Calculated properties

When Hf2TiGeO8 in Cm is calculated with PBEsol, the theoretical energy band gap is 3.09 eV. We ran LDA+SOC on a free-standing 2D crystal of germanium diselenide (isotropic in-plane strain of +3.2%) (remark: doubtful: the gap is so narrow that the bands may be crossed or inverted) and found that its theoretical energy band gap is 0.05 eV.